Relaxed structures from a DFT study of the reaction SiHCl3* → SiCl3* + H* on Si-terminated NbSi2(10-12) precovered with 3.9 N(CH3)2 per nm²

They can include metastable forms and reference structures, such as a clean host or a free molecule. Learned potentials proposed many of the starting structures, and made any amorphous part.

A slab (C12H36N6Nb27Si60), relaxed in rev-vdW-DF2 with the first 45 atoms held:
141
Lattice="14.3393 0 0 -4.658 10.7008 0 0 0 27.5" pbc="T T F"
Si 10.837 1.617 6
Si 6.56 2.243 6.037
Si -0.275 5.184 6
Si 9.787 5.81 6.037
Si 2.952 8.751 6
Si -1.325 9.377 6.037
Si 13.782 0.504 6.487
Si 2.67 4.071 6.487
Si 5.897 7.638 6.487
Nb 8.364 0.541 6.881
Si 4.105 1.081 6.863
Nb 11.592 4.108 6.881
Si 7.332 4.648 6.863
Nb 0.479 7.674 6.881
Si 10.559 8.215 6.863
Nb 0.284 2.986 7.313
Nb 3.511 6.553 7.313
Nb 6.738 10.12 7.313
Nb 1.702 0.082 7.744
Nb 4.929 3.648 7.744
Nb 8.156 7.215 7.744
Si 9.119 3.031 7.763
Si -1.993 6.598 7.763
Si 1.234 10.165 7.763
Si 12.238 1.901 8.138
Si 1.126 5.468 8.138
Si 4.353 9.035 8.138
Si 6.803 2.023 8.588
Si 2.526 2.649 8.626
Si 10.03 5.59 8.588
Si 5.753 6.216 8.626
Si -1.082 9.157 8.588
Si 8.981 9.783 8.626
Si 9.748 0.911 9.076
Si -1.364 4.478 9.076
Si 1.863 8.045 9.076
Nb 4.331 0.947 9.47
Si 0.071 1.487 9.451
Nb 7.558 4.514 9.47
Si 3.298 5.054 9.451
Nb 10.785 8.081 9.47
Si 6.525 8.621 9.451
Nb 10.589 3.393 9.901
Nb -0.523 6.96 9.901
Nb 2.704 10.526 9.901
Nb 12.006 0.504 10.303
Si 5.075 3.422 10.3
Nb 0.89 4.07 10.297
Si 8.317 7.014 10.307
Nb 4.119 7.631 10.297
Si -2.797 10.556 10.309
Si 8.229 2.287 10.708
Si 11.451 5.848 10.724
Si 0.332 9.418 10.728
Si 4.938 10.181 11.129
Si 2.702 2.438 11.226
Si 12.821 3.057 11.197
Si 1.729 6.632 11.198
Si 9.172 9.581 11.206
Si 5.925 6.042 11.305
Si 5.707 1.318 11.718
Si 8.976 4.892 11.746
Si -2.146 8.461 11.734
Nb 0.311 1.383 12.021
Nb 3.543 4.943 12.012
Nb 6.783 8.546 11.977
Si 10.419 1.883 12.189
Si -0.715 5.455 12.204
Si 2.53 9.022 12.199
Nb 6.554 3.777 12.348
Nb 3.33 0.222 12.39
Nb 9.805 7.36 12.371
Si 12.274 0.382 12.924
Nb 7.946 0.843 12.874
Si 1.119 3.896 12.875
Nb 11.226 4.364 12.913
Si 4.351 7.436 12.929
Nb 0.107 7.936 12.896
Si 4.149 2.665 13.145
Si -3.771 9.777 13.149
Si 7.401 6.322 13.262
Si 5.175 9.909 13.509
Si 8.804 3.22 13.551
Si -2.302 6.794 13.585
Si 0.935 10.316 13.593
Si 1.867 6.115 13.838
Si -1.11 2.849 13.874
N 6.698 0.395 14.856
N 9.93 3.76 14.895
N -1.236 7.557 14.873
N 6.993 6.372 14.966
H -2 9.545 14.965
H 0.776 1.018 15.079
H 10.566 1.728 15.104
H 5.684 2.25 15.068
H 6.229 4.418 15.079
H 2.321 3.546 15.222
H 7.808 8.292 15.246
H 2.965 9.219 15.203
H 9.367 5.778 15.251
H -0.488 5.628 15.353
N -0.635 2.517 15.538
N 2.286 5.64 15.49
C 6.166 5.379 15.616
H 5.101 5.681 15.624
C -1.678 8.738 15.635
C 6.188 1.499 15.687
C 10.216 2.563 15.725
C 9.633 4.878 15.81
C 7.141 7.581 15.755
C 2.648 10.105 15.766
C 0.246 1.436 15.944
C -0.819 6.543 15.857
H 6.164 8.088 15.917
C 2.569 4.305 15.977
H 7.028 1.985 16.213
H 2.107 7.613 16.169
H -0.831 9.114 16.237
H 9.304 2.246 16.265
H 3.635 4.172 16.252
H -2.515 8.481 16.313
H 3.534 10.545 16.256
H 14.022 0.613 16.431
H 5.466 1.122 16.439
H -1.774 4.079 16.354
H 10.529 5.09 16.418
H 10.98 2.802 16.47
H 8.804 4.618 16.496
H -1.662 6.302 16.535
C 2.51 6.65 16.504
H 0.008 6.934 16.466
H 1.921 9.805 16.546
H 1.002 1.802 16.665
C -1.057 3.314 16.67
H 6.49 5.216 16.663
H 3.587 6.789 16.731
H 7.566 7.342 16.75
H 1.968 4.096 16.884
H -0.194 3.826 17.141
H 12.813 2.687 17.456
H 2.009 6.374 17.453
